Relaxed structures from a DFT study of these cases:
- N on C's site with added H near the interface of nitrided SiO2 on the polar faces of 4H-SiC
- N on C's site near the interface of nitrided SiO2 on the polar faces of 4H-SiC

They can include metastable forms and reference structures, such as a clean host or a free molecule. Learned potentials proposed many of the starting structures, and made any amorphous part.

A periodic cell (C82H4N14O62Si122, charge +2), relaxed in r2SCAN:
284
Lattice="11.0972 0 0 -0.4268 11.089 0 -0.4669 -0.38 26.8402" pbc="T T T"
C 7.981 0.704 0.535
C 2.024 2.059 0.705
C 6.338 6.509 0.737
C 3.281 7.282 0.678
C 0.205 7.945 0.677
C 10.128 2.941 0.785
N 5.002 1.375 0.925
C 1.217 5.051 0.853
N 8.374 8.788 0.887
N 5.397 9.566 0.857
N 2.447 10.248 0.939
N 10.539 10.966 0.902
N 7.092 3.604 0.973
N 4.19 4.279 0.975
N 9.247 5.819 1.001
Si 7.092 10.013 1.222
Si 1.578 0.329 1.329
Si 9.722 1.144 1.28
Si 6.679 1.9 1.339
Si 3.753 2.585 1.349
Si 5.023 7.848 1.252
Si 1.996 8.546 1.304
Si 10.041 9.288 1.267
Si 4.136 10.758 1.345
Si 0.762 3.327 1.41
Si 8.774 4.13 1.415
Si 5.839 4.774 1.424
Si 2.944 5.511 1.412
Si -0.156 6.238 1.435
Si 8.041 7.068 1.374
C 1.579 0.387 3.234
C 9.682 1.147 3.197
C 6.707 1.855 3.241
C 4.99 7.769 3.185
C 1.997 8.489 3.214
C 10.12 9.239 3.243
C 7.109 10.027 3.163
C 4.135 10.732 3.248
C 3.71 2.589 3.261
C 0.744 3.329 3.291
C 8.829 4.087 3.294
C 5.851 4.824 3.298
C 2.88 5.561 3.288
C -0.114 6.273 3.296
C 7.965 7.048 3.256
Si 9.675 7.484 3.838
Si 6.691 8.294 3.839
Si 0.762 9.751 3.808
Si 8.795 10.522 3.778
Si 6.266 0.143 3.868
Si 3.286 0.871 3.882
Si 0.299 1.605 3.868
Si 8.401 2.358 3.881
Si 5.424 3.088 3.892
Si 2.453 3.828 3.905
Si 10.545 4.553 3.913
Si 7.548 5.32 3.911
Si 4.581 6.06 3.895
Si 1.591 6.78 3.892
Si 3.714 9.001 3.85
C 9.675 7.499 5.747
C 0.745 9.75 5.746
C 8.796 10.51 5.705
C 6.269 0.136 5.779
C 3.277 0.868 5.804
C 0.303 1.603 5.787
C 8.416 2.348 5.785
C 5.432 3.088 5.788
C 2.448 3.834 5.795
C 10.55 4.571 5.802
C 7.556 5.322 5.799
C 4.579 6.061 5.789
C 1.585 6.791 5.792
C 6.691 8.28 5.759
C 3.704 9.001 5.77
Si 10.08 9.253 5.863
Si 1.576 0.383 6.373
Si 9.692 1.118 6.393
Si 6.707 1.857 6.416
Si 3.73 2.606 6.407
Si 0.741 3.344 6.403
Si 8.833 4.086 6.408
Si 5.85 4.82 6.419
Si 2.88 5.562 6.412
Si -0.116 6.3 6.414
Si 7.961 7.045 6.413
Si 4.991 7.778 6.413
Si 2.013 8.496 6.418
Si 7.106 9.99 6.401
Si 4.139 10.722 6.409
H 10.531 9.286 7.503
N 1.581 0.363 8.285
C 9.719 1.094 8.276
C 6.718 1.858 8.307
C 3.73 2.59 8.287
C 0.743 3.315 8.286
C 8.833 4.088 8.281
C 5.85 4.817 8.309
C 2.878 5.567 8.294
C -0.128 6.311 8.295
C 7.993 7.048 8.306
C 4.996 7.78 8.307
C 1.992 8.529 8.324
C 7.133 9.996 8.295
C 4.123 10.734 8.309
C 10.166 9.272 8.533
Si 2.049 2.105 8.906
Si 10.094 2.844 8.881
Si 7.136 3.593 8.947
Si 1.173 5.09 8.905
Si 9.273 5.802 8.949
Si -0.115 -0.065 9.023
Si 7.993 0.626 8.951
Si 5.01 1.368 8.952
Si 4.148 4.332 8.959
Si 6.275 6.545 8.953
Si 3.3 7.281 8.969
Si 8.39 8.764 8.967
Si 5.42 9.493 8.957
Si 2.451 10.219 8.982
Si 0.332 7.977 9.052
C 2.047 2.055 10.745
C 10.09 2.837 10.725
C 8.001 0.633 10.842
C 5.002 1.367 10.839
C 7.145 3.598 10.836
C 1.171 5.102 10.761
C 9.28 5.803 10.847
C 6.284 6.547 10.844
C 8.423 8.782 10.849
C -0.087 -0.077 10.88
C 4.152 4.328 10.861
C 3.288 7.273 10.87
C 0.299 8 10.92
C 5.421 9.487 10.851
C 2.42 10.236 10.868
Si 0.734 3.334 11.172
Si 9.711 1.158 11.476
Si 6.709 1.876 11.461
Si 3.718 2.601 11.479
Si 8.868 4.067 11.461
Si 5.873 4.823 11.496
Si 2.852 5.54 11.511
Si -0.114 6.26 11.535
Si 7.997 7.046 11.462
Si 4.997 7.752 11.513
Si 2.001 8.49 11.528
Si 10.129 9.276 11.515
Si 7.126 10.002 11.481
Si 4.153 10.731 11.482
Si 1.604 0.401 11.553
C 0.745 3.323 12.893
C 6.692 1.885 13.323
C 8.007 7.059 13.318
C 9.733 1.173 13.36
C 3.696 2.61 13.379
C 8.91 4.05 13.373
C 5.912 4.833 13.402
C 2.833 5.504 13.439
C 4.978 7.725 13.427
C 1.982 8.489 13.395
C 10.121 9.316 13.408
C 7.117 10.01 13.359
C 4.144 10.713 13.364
C 1.604 0.417 13.514
C -0.119 6.247 13.471
Si 0.367 1.839 13.929
Si 2.224 3.736 13.91
Si -0.365 4.379 13.932
Si 7.67 5.332 13.948
Si 6.264 0.164 13.972
Si 3.347 0.89 14.031
Si 8.41 2.361 13.954
Si 5.432 3.131 14.011
Si 9.683 7.583 13.988
Si 6.707 8.264 13.996
Si 3.697 8.985 13.958
Si 8.809 10.555 13.976
Si 4.561 5.964 14.075
Si 1.579 6.733 14.114
Si 0.73 9.742 14.105
C 0.748 3.296 15.216
H 6.715 8.258 15.475
O 3.648 0.973 15.648
O 8.394 2.194 15.588
O 7.962 5.456 15.556
O 3.5 8.951 15.576
O 8.558 10.743 15.603
N 6.308 0.414 15.707
O 4.558 5.683 15.707
N 9.507 7.784 15.69
N 5.382 3.109 15.763
N 0.747 9.43 15.84
N 1.65 6.8 15.88
Si 7.928 0.758 16.227
Si 5.065 1.471 16.32
H 0.735 3.27 16.305
Si 2.149 8.442 16.328
Si 8.996 6.323 16.458
O 10.374 5.449 16.697
Si -0.617 8.782 16.727
Si 5.018 4.502 16.755
Si 0.624 6.256 17.198
O 6.135 5.178 17.722
O 0.041 7.685 17.737
O 7.916 0.873 17.8
O 3.915 3.935 17.838
O 8.235 6.773 17.776
O 2.608 8.42 17.848
O 9.761 9.696 17.844
O 4.915 1.527 17.931
Si 6.881 6.352 18.546
O 1.171 5.652 18.617
O 5.963 7.679 18.7
O 0.292 0.649 18.84
Si 3.999 2.599 18.774
O 2.523 1.991 18.986
Si 10.016 10.475 19.238
Si 7.623 0.386 19.309
O 6.031 10.341 19.345
Si 2.479 8.854 19.389
O 2.085 10.421 19.39
Si 1.731 0.739 19.588
O 9.009 -0.238 19.812
Si 5.543 8.835 19.76
O 7.44 5.806 19.951
Si 0.691 6.371 20.037
O 3.956 8.771 20.024
O 10.151 6.213 20.122
O 1.437 7.831 20.108
O 7.412 1.737 20.164
O 4.639 2.832 20.227
O -0.372 9.8 20.569
Si 8.813 5.522 20.762
O 8.934 3.896 20.888
O 1.422 0.856 21.189
O 6.244 8.438 21.156
Si 7.926 2.713 21.364
O 1.203 5.636 21.393
Si 5.132 2.623 21.748
Si 0.213 10.662 21.837
O 6.554 3.38 21.936
O 5.42 1.071 22.15
O 8.582 6.155 22.225
O 7.584 10.435 22.173
O 8.666 1.84 22.518
Si 6.604 9.207 22.512
O 10.53 0.027 22.788
O 3.982 3.125 22.755
O 1.264 9.888 22.805
Si 8.978 0.326 23.003
Si 1.303 5.778 22.992
O 5.299 9.804 23.253
O 2.369 6.912 23.436
Si 5.268 0.234 23.524
Si 7.726 6.621 23.488
O 7.336 8.175 23.477
O 1.822 4.372 23.571
O 6.39 5.717 23.654
O -0.087 6.145 23.728
O 3.712 0.219 23.886
Si 3.184 3.663 24.036
Si 2.032 10.345 24.159
O 8.632 0.018 24.579
O 4.592 7.319 24.742
O 6.13 0.869 24.771
O 4.197 4.68 24.79
Si 5.297 5.858 24.82
O 8.628 6.527 24.813
Si 2.991 7.519 24.785
O 2.561 9.048 24.949
O 1.501 0.12 25.136
O 2.654 2.533 25.075
Si 10.124 6.056 25.071
O -0.058 2.155 25.2
O 8.257 2.382 25.35
Si 7.593 0.876 25.486
O 9.993 4.476 25.462
Si 1.423 1.65 25.656
Si 9.731 2.917 25.795
O 2.504 6.688 26.113
O -0.299 7.151 26.115
O 6.142 5.835 26.201
H 0.798 4.669 26.602

A periodic cell (C82H4N14O62Si122, charge +2), relaxed in r2SCAN:
284
Lattice="11.0972 0 0 -0.4268 11.089 0 -0.4669 -0.38 26.8402" pbc="T T T"
C 7.984 0.707 0.529
C 2.023 2.061 0.723
C 6.344 6.518 0.74
C 3.286 7.293 0.67
C 0.206 7.952 0.661
C 10.126 2.948 0.781
C 1.218 5.071 0.844
N 5.406 9.572 0.848
N 5.007 1.385 0.911
N 8.372 8.793 0.871
N 10.556 10.98 0.923
N 7.095 3.613 0.969
N 4.195 4.296 0.958
N 9.249 5.829 1.004
N 2.439 10.265 0.967
Si 7.103 10.016 1.229
Si 1.575 0.331 1.339
Si 9.715 1.15 1.276
Si 6.686 1.909 1.333
Si 3.764 2.605 1.326
Si 5.029 7.854 1.251
Si 1.992 8.544 1.299
Si 10.04 9.283 1.265
Si 4.152 10.765 1.329
Si 0.759 3.351 1.39
Si 8.775 4.142 1.415
Si 5.844 4.786 1.421
Si 2.946 5.524 1.406
Si -0.16 6.255 1.447
Si 8.047 7.079 1.387
C 9.658 1.139 3.183
C 6.706 1.861 3.236
C 3.725 2.617 3.229
C 4.995 7.777 3.182
C 2.004 8.481 3.2
C 10.107 9.231 3.183
C 7.131 10.03 3.173
C 4.164 10.727 3.22
C 0.745 3.364 3.261
C 8.83 4.093 3.293
C 5.857 4.836 3.294
C 2.885 5.566 3.283
C -0.12 6.296 3.308
C 7.977 7.06 3.27
C 1.578 0.384 3.373
Si 3.389 0.904 3.823
Si 0.222 1.684 3.812
Si 6.698 8.299 3.849
Si 3.718 9.002 3.844
Si 0.698 9.644 3.807
Si 8.83 10.488 3.828
Si 6.291 0.143 3.869
Si 8.394 2.365 3.883
Si 5.437 3.105 3.89
Si 2.456 3.84 3.894
Si 10.539 4.579 3.914
Si 7.556 5.334 3.915
Si 4.586 6.068 3.895
Si 1.593 6.777 3.899
Si 9.68 7.532 3.898
Si 1.581 0.389 5.54
C 3.325 0.889 5.734
C 0.269 1.642 5.718
C 0.719 9.711 5.726
C 8.835 10.483 5.743
C 6.27 0.138 5.779
C 8.414 2.349 5.783
C 5.43 3.095 5.785
C 2.448 3.838 5.784
C 10.553 4.572 5.799
C 7.56 5.326 5.8
C 4.581 6.067 5.787
C 1.589 6.801 5.796
C 9.691 7.545 5.791
C 6.695 8.284 5.764
C 3.711 9.008 5.76
Si 9.684 1.102 6.387
Si 6.705 1.861 6.417
Si 3.725 2.615 6.402
Si 0.745 3.346 6.398
Si 8.835 4.086 6.408
Si 5.854 4.828 6.42
Si 2.88 5.571 6.411
Si -0.126 6.309 6.412
Si 7.978 7.051 6.417
Si 4.998 7.784 6.413
Si 2.021 8.519 6.416
Si 10.106 9.267 6.405
Si 7.123 9.997 6.403
Si 4.139 10.72 6.406
H 1.579 0.238 7.526
C 9.721 1.098 8.273
C 6.711 1.861 8.306
C 3.721 2.582 8.284
C 0.743 3.305 8.281
C 8.832 4.086 8.28
C 5.847 4.818 8.309
C 2.876 5.565 8.291
C -0.129 6.305 8.288
C 7.986 7.047 8.31
C 4.99 7.781 8.307
C 1.996 8.538 8.321
C 10.14 9.276 8.305
C 7.125 9.998 8.299
C 4.112 10.737 8.31
N 1.585 0.35 8.537
Si 7.987 0.627 8.946
Si 2.049 2.123 8.947
Si 10.092 2.839 8.883
Si 7.134 3.594 8.947
Si 1.167 5.094 8.901
Si 9.268 5.803 8.944
Si 10.925 -0.125 9.018
Si 5.005 1.367 8.956
Si 4.145 4.331 8.958
Si 6.272 6.547 8.953
Si 3.292 7.28 8.967
Si 0.292 8.014 8.971
Si 8.408 8.772 8.951
Si 5.42 9.493 8.957
Si 2.476 10.191 9.045
C 10.087 2.834 10.727
C 7.992 0.634 10.838
C 4.994 1.366 10.845
C 2.044 2.065 10.774
C 7.14 3.598 10.836
C 1.165 5.102 10.757
C 9.272 5.8 10.841
C 6.274 6.546 10.844
C 8.417 8.78 10.839
C -0.11 -0.099 10.876
C 4.146 4.325 10.86
C 3.278 7.27 10.868
C 0.281 8.017 10.872
C 5.414 9.487 10.852
C 2.428 10.226 10.905
Si 0.725 3.339 11.184
Si 9.703 1.151 11.473
Si 6.704 1.876 11.463
Si 3.713 2.603 11.493
Si 8.864 4.066 11.46
Si 5.867 4.822 11.496
Si 2.845 5.537 11.509
Si -0.123 6.272 11.512
Si 7.989 7.046 11.454
Si 4.987 7.75 11.512
Si 1.984 8.482 11.524
Si 10.115 9.269 11.513
Si 7.122 10 11.475
Si 4.154 10.729 11.5
Si 1.591 0.394 11.556
C 0.734 3.327 12.902
C 6.686 1.884 13.325
C 7.999 7.058 13.313
C 9.726 1.172 13.359
C 3.691 2.61 13.39
C 8.902 4.05 13.373
C 5.904 4.831 13.402
C 2.826 5.502 13.439
C 4.969 7.723 13.426
C 1.969 8.482 13.392
C 10.113 9.31 13.407
C 7.112 10.009 13.356
C 4.142 10.712 13.376
C 1.594 0.415 13.518
C -0.126 6.251 13.458
Si 0.358 1.841 13.933
Si 2.215 3.737 13.917
Si -0.374 4.384 13.931
Si 7.662 5.332 13.945
Si 6.261 0.162 13.976
Si 3.34 0.888 14.038
Si 8.405 2.361 13.954
Si 5.427 3.129 14.016
Si 9.675 7.58 13.985
Si 6.7 8.262 13.992
Si 3.686 8.981 13.956
Si 8.804 10.552 13.973
Si 4.553 5.962 14.075
Si 1.569 6.73 14.11
Si 0.719 9.737 14.104
C 0.739 3.3 15.222
H 6.708 8.257 15.471
O 8.392 2.192 15.589
O 7.951 5.455 15.554
O 3.487 8.943 15.573
O 8.555 10.74 15.602
N 6.306 0.413 15.712
O 3.643 0.971 15.655
O 4.551 5.679 15.708
N 9.5 7.778 15.688
N 5.38 3.106 15.768
N 0.737 9.425 15.841
N 1.638 6.794 15.878
Si 7.927 0.756 16.228
Si 5.063 1.469 16.325
H 0.726 3.274 16.311
Si 2.138 8.435 16.326
Si 8.987 6.319 16.456
O 10.363 5.443 16.697
Si -0.625 8.776 16.727
Si 5.012 4.499 16.757
Si 0.614 6.25 17.196
O 6.128 5.174 17.725
O 0.033 7.679 17.738
O 7.919 0.869 17.802
O 3.909 3.932 17.84
O 8.23 6.768 17.776
O 2.6 8.413 17.846
O 9.753 9.69 17.846
O 4.914 1.526 17.936
Si 6.877 6.348 18.547
O 1.165 5.645 18.613
O 5.959 7.675 18.701
O 0.288 0.642 18.843
Si 3.995 2.597 18.776
O 2.52 1.985 18.99
Si 10.012 10.468 19.239
Si 7.622 0.382 19.309
O 6.031 10.337 19.347
Si 2.475 8.846 19.387
O 2.081 10.413 19.392
Si 1.728 0.732 19.589
O 9.008 -0.24 19.819
Si 5.54 8.831 19.759
O 7.436 5.803 19.952
Si 0.69 6.362 20.035
O 3.952 8.766 20.022
O 10.15 6.205 20.125
O 1.436 7.823 20.11
O 7.407 1.732 20.165
O 4.631 2.834 20.233
O -0.375 9.791 20.57
Si 8.81 5.518 20.762
O 8.928 3.892 20.891
O 1.42 0.848 21.192
O 6.238 8.432 21.156
Si 7.922 2.707 21.364
O 1.207 5.625 21.39
Si 5.127 2.616 21.751
Si 0.211 10.653 21.837
O 6.55 3.37 21.943
O 5.411 1.062 22.146
O 8.581 6.153 22.225
O 7.576 10.431 22.175
O 8.666 1.833 22.515
Si 6.597 9.201 22.512
O 10.528 0.016 22.789
O 3.981 3.111 22.768
O 1.261 9.882 22.811
Si 8.976 0.319 23
Si 1.305 5.773 22.987
O 5.291 9.797 23.253
O 2.366 6.912 23.431
Si 5.264 0.228 23.521
Si 7.727 6.619 23.488
O 7.33 8.171 23.478
O 1.827 4.372 23.578
O 6.395 5.708 23.659
O -0.087 6.138 23.72
O 3.709 0.215 23.894
Si 3.187 3.659 24.046
Si 2.031 10.339 24.163
O 8.633 0.014 24.579
O 4.594 7.316 24.73
O 6.13 0.866 24.765
O 4.203 4.675 24.796
Si 5.301 5.856 24.822
O 8.632 6.53 24.812
Si 2.994 7.515 24.779
O 2.558 9.043 24.959
O 1.501 0.113 25.145
O 2.65 2.533 25.092
Si 10.127 6.055 25.066
O -0.059 2.15 25.208
O 8.255 2.38 25.343
Si 7.592 0.873 25.48
O 9.992 4.474 25.455
Si 1.419 1.642 25.662
Si 9.726 2.917 25.791
O 2.516 6.681 26.107
O -0.286 7.146 26.105
O 6.147 5.846 26.202
H 0.796 4.709 26.594

A periodic cell (C82H4N14O62Si122), relaxed in r2SCAN:
284
Lattice="11.0972 0 0 -0.4268 11.089 0 -0.4669 -0.38 26.8402" pbc="T T T"
C 7.99 0.703 0.553
C 2.031 2.064 0.715
C 3.289 7.291 0.698
C 0.21 7.951 0.69
C 10.133 2.941 0.803
C 6.341 6.517 0.755
N 5.01 1.378 0.932
C 1.218 5.059 0.866
N 8.377 8.789 0.892
N 5.408 9.569 0.876
N 2.454 10.253 0.946
N 10.548 10.975 0.902
N 7.1 3.608 0.977
N 4.199 4.282 0.971
N 9.252 5.825 1.008
Si 9.734 1.137 1.317
Si 5.029 7.855 1.288
Si 1.996 8.553 1.338
Si 10.049 9.291 1.302
Si 7.107 10.009 1.264
Si 1.581 0.33 1.358
Si 6.686 1.904 1.359
Si 3.763 2.589 1.365
Si 0.767 3.335 1.432
Si 8.781 4.138 1.439
Si 5.846 4.777 1.438
Si 2.95 5.514 1.423
Si 8.048 7.077 1.403
Si 4.142 10.759 1.371
Si -0.156 6.252 1.47
C 1.583 0.389 3.245
C 9.689 1.135 3.225
C 4.993 7.775 3.204
C 1.992 8.501 3.234
C 10.13 9.242 3.215
C 7.132 10.031 3.193
C 6.715 1.857 3.251
C 3.717 2.592 3.267
C 0.749 3.337 3.301
C 8.836 4.09 3.306
C 5.859 4.829 3.305
C 2.89 5.562 3.286
C -0.117 6.29 3.317
C 7.976 7.058 3.272
C 4.143 10.735 3.262
Si 6.28 0.14 3.885
Si 3.288 0.872 3.894
Si 0.305 1.608 3.888
Si 8.413 2.356 3.896
Si 5.432 3.091 3.902
Si 2.458 3.834 3.914
Si 10.551 4.57 3.937
Si 7.56 5.331 3.924
Si 4.586 6.064 3.906
Si 1.599 6.783 3.904
Si 9.684 7.538 3.903
Si 6.699 8.298 3.864
Si 3.707 9.005 3.881
Si 0.726 9.753 3.871
Si 8.842 10.485 3.863
C 6.276 0.137 5.789
C 3.291 0.878 5.809
C 0.308 1.615 5.799
C 8.419 2.352 5.792
C 5.438 3.093 5.795
C 2.455 3.833 5.801
C 10.557 4.587 5.814
C 7.559 5.322 5.808
C 4.589 6.062 5.796
C 1.617 6.765 5.773
C 9.655 7.528 5.769
C 6.689 8.284 5.774
C 3.691 8.998 5.786
C 0.74 9.792 5.76
C 8.85 10.469 5.768
Si 1.585 0.383 6.365
Si 9.69 1.098 6.39
Si 6.713 1.858 6.416
Si 3.735 2.607 6.408
Si 0.736 3.355 6.404
Si 8.846 4.092 6.407
Si 5.858 4.826 6.421
Si 2.885 5.565 6.41
Si -0.109 6.367 6.438
Si 7.975 7.052 6.413
Si 4.984 7.79 6.415
Si 10.168 9.211 6.438
Si 7.139 9.997 6.404
Si 4.14 10.714 6.408
Si 1.937 8.493 6.451
H 0.313 8.049 7.079
N 1.588 0.371 8.285
C 9.711 1.114 8.277
C 6.715 1.864 8.31
C 3.729 2.593 8.292
C 0.746 3.313 8.292
C 8.826 4.089 8.285
C 5.849 4.821 8.315
C 2.879 5.57 8.299
C -0.138 6.259 8.322
C 7.99 7.052 8.316
C 5 7.78 8.314
C 10.101 9.308 8.342
C 7.119 10.002 8.306
C 4.127 10.745 8.313
C 2.049 8.545 8.36
Si 7.992 0.628 8.939
Si 5.01 1.372 8.944
Si 2.042 2.095 8.895
Si 10.093 2.848 8.873
Si 7.135 3.595 8.94
Si 1.171 5.089 8.905
Si 9.269 5.8 8.945
Si 6.28 6.552 8.947
Si 0.296 8.02 8.871
Si -0.141 -0.101 8.954
Si 4.144 4.336 8.953
Si 3.302 7.29 8.971
Si 8.406 8.785 8.953
Si 5.417 9.497 8.95
Si 2.459 10.226 8.976
C 2.044 2.059 10.742
C 10.089 2.843 10.723
C -0.092 -0.085 10.841
C 7.995 0.636 10.838
C 5 1.37 10.839
C 7.142 3.601 10.837
C 1.174 5.105 10.765
C 9.269 5.804 10.848
C 6.277 6.549 10.847
C 0.282 8.02 10.843
C 8.413 8.783 10.846
C 4.149 4.33 10.863
C 3.284 7.272 10.877
C 5.413 9.489 10.853
C 2.419 10.247 10.868
Si 0.732 3.34 11.162
Si 9.713 1.153 11.446
Si 8.867 4.072 11.449
Si 7.991 7.051 11.45
Si 1.593 0.401 11.525
Si 6.707 1.878 11.45
Si 3.713 2.602 11.468
Si 5.869 4.826 11.487
Si 2.849 5.543 11.504
Si -0.117 6.289 11.486
Si 4.989 7.754 11.505
Si 1.974 8.492 11.485
Si 10.129 9.272 11.472
Si 7.122 10.002 11.466
Si 4.146 10.733 11.472
C 0.743 3.325 12.886
C 9.731 1.173 13.344
C 6.689 1.887 13.32
C 8 7.062 13.315
C 3.692 2.612 13.377
C 8.906 4.053 13.37
C 5.908 4.835 13.403
C 2.83 5.506 13.442
C 4.973 7.727 13.428
C 1.971 8.492 13.376
C 10.117 9.318 13.389
C 7.112 10.013 13.353
C 4.139 10.717 13.361
C 1.596 0.421 13.505
C -0.123 6.257 13.45
Si 0.362 1.842 13.915
Si 8.411 2.362 13.938
Si 2.219 3.74 13.903
Si -0.368 4.388 13.908
Si 7.667 5.335 13.938
Si 3.686 8.987 13.938
Si 6.259 0.163 13.958
Si 3.339 0.891 14.019
Si 5.428 3.132 13.999
Si 9.682 7.587 13.965
Si 6.702 8.267 13.987
Si 8.808 10.555 13.954
Si 4.557 5.968 14.068
Si 1.571 6.738 14.092
Si 0.72 9.745 14.079
C 0.74 3.304 15.208
H 6.715 8.264 15.468
O 3.642 0.974 15.644
O 8.395 2.193 15.578
O 7.957 5.457 15.554
O 3.489 8.954 15.562
O 8.559 10.741 15.591
N 6.305 0.413 15.703
O 4.559 5.688 15.71
N 9.509 7.784 15.678
N 5.379 3.109 15.761
N 0.739 9.439 15.829
N 1.639 6.807 15.873
Si 7.928 0.756 16.207
Si 5.062 1.47 16.307
H 0.723 3.281 16.297
Si 2.137 8.45 16.306
Si 8.993 6.328 16.443
Si 5.019 4.502 16.744
O 10.365 5.454 16.711
Si -0.62 8.786 16.71
Si 0.618 6.267 17.189
O 6.134 5.175 17.723
O 0.035 7.696 17.735
O 7.921 0.87 17.786
O 3.922 3.938 17.842
O 8.232 6.78 17.766
O 2.596 8.441 17.834
O 9.758 9.698 17.838
O 4.911 1.523 17.923
Si 6.883 6.353 18.535
O 1.167 5.666 18.615
O 5.963 7.679 18.699
O 0.292 0.653 18.829
Si 4.003 2.598 18.766
O 2.521 1.999 18.982
Si 10.016 10.478 19.227
Si 7.627 0.39 19.292
O 6.036 10.343 19.338
Si 2.476 8.863 19.374
O 2.088 10.433 19.396
Si 1.728 0.748 19.583
O 9.012 -0.231 19.805
Si 5.543 8.838 19.753
O 7.441 5.811 19.943
Si 0.687 6.383 20.033
O 3.954 8.777 20.007
O 7.415 1.742 20.148
O 10.146 6.222 20.121
O 1.437 7.844 20.102
O 4.638 2.817 20.226
O -0.371 9.811 20.564
Si 8.811 5.526 20.76
O 8.935 3.897 20.876
O 1.41 0.874 21.181
O 6.236 8.444 21.152
Si 7.925 2.714 21.353
O 1.195 5.656 21.394
Si 5.135 2.622 21.749
Si 0.21 10.675 21.835
O 6.555 3.39 21.917
O 5.444 1.077 22.158
O 8.576 6.149 22.223
O 7.592 10.43 22.165
O 8.659 1.837 22.506
Si 6.606 9.207 22.512
O 10.524 0.035 22.782
O 3.986 3.123 22.753
O 1.268 9.908 22.796
Si 8.97 0.327 23.009
Si 1.293 5.785 22.999
O 5.306 9.811 23.252
O 2.345 6.926 23.445
Si 5.282 0.241 23.536
O 1.831 4.375 23.548
Si 7.73 6.614 23.498
O 7.339 8.168 23.465
O 6.396 5.709 23.663
O -0.1 6.128 23.733
O 3.719 0.233 23.866
Si 3.185 3.665 24.038
Si 2.039 10.363 24.157
O 8.621 0.009 24.576
O 4.59 7.323 24.689
O 6.141 0.867 24.781
O 4.198 4.686 24.778
Si 5.296 5.866 24.827
O 8.635 6.532 24.814
Si 2.993 7.529 24.79
O 2.577 9.065 24.93
O 1.506 0.135 25.123
O 2.65 2.536 25.066
Si 10.127 6.051 25.097
O -0.053 2.16 25.209
O 8.271 2.366 25.352
Si 7.602 0.865 25.519
O 9.983 4.468 25.461
Si 1.425 1.656 25.68
Si 9.736 2.911 25.825
O 2.529 6.708 26.119
O -0.287 7.147 26.119
O 6.128 5.865 26.205
H 0.792 4.68 26.615
